Simulation summary

[vdW-DF-cx] B4CoFe7 (Cmm2): calculated bandgap = 0.00 eV